{"formula": "Au2ZnCl4", "sg": "I-42m", "xc": "HSE06 hybrid DFT", "V/N [Å3/atom]": 28.4}
{"formula": "PtTiCuAl", "sg": "P42/mmc", "xc": "HISS", "remark": "doubtful", "V/N [Å3/atom]": 14.2}